Calculations on the reaction SiH3I* → SiH2I* + H* on Si-terminated ZrSi2(021) (axes c < a < b) with r²SCAN+rVV10//rev-vdW-DF2 (remark: the same calculation in rev-vdW-DF2 missed its lab check) yield an activation barrier from the adsorbed reactant of 0.26 eV and an energy of the transition state relative to the gas-phase reactant of -0.31 eV.

Calculations on Ru(C6H6)(tmm) adsorbed on Ru(0001) precovered with 12.6 O per nm² (1.59 nm² cell, tmm: trimethylenemethane) with optB88-vdW//rev-vdW-DF2 (remark: the same calculation in rev-vdW-DF2 missed its lab check on clean surfaces; includes a transfer of charge that depends on the cell, and is probably overstated; it binds differently on the clean surface) yield a change in adsorption energy from the clean surface (positive if weaker) of 0.39 eV.

With r2SCAN, we obtain for cleavage through a sheet of C on Si sites in the (111) plane of Si (Fd-3m) (1.95 C per nm² or 1 per 4 primitive cells of the plane, neutral cell, cut between atomic planes 2.36 Å apart) a rigid separation energy (at a rigid opening of 0.25 Å) of 0.278 J/m², a rigid separation energy (at a rigid opening of 0.45 Å) of 0.707 J/m², a rigid separation energy (at a rigid opening of 0.56 Å) of 0.965 J/m², a rigid separation energy (at a rigid opening of 0.65 Å) of 1.177 J/m², a rigid separation energy (at a rigid opening of 0.9 Å) of 1.738 J/m² and a rigid separation energy (at a rigid opening of 1.4 Å) of 2.616 J/m².

Calculations on the reaction O-H* + O-HfCl3* → (O)2HfCl2* + HCl (later ligand exchange; following O-H* + HfCl4 → O-HfCl3* + HCl; the grafted Hf is bonded to two O and one OH of the surface) on hydroxylated m-ZrO2(-111) (4.5 bridging OH nm⁻²) (1.33 nm² slab cell) with transition-state theory on RPBE//r²SCAN+rVV10 (remark: r2SCAN+rVV10 missed its lab check on barriers; the products lie above the transition state; the saddle may be that of another motion) yield a log10 of the rate constant of crossing the barrier in s⁻¹ (100 °C) of -5.8, a log10 of the rate constant of crossing the barrier in s⁻¹ (200 °C) of -1.7, a log10 of the rate constant of crossing the barrier in s⁻¹ (300 °C) of 1.0 and a log10 of the rate constant of crossing the barrier in s⁻¹ (400 °C) of 2.9.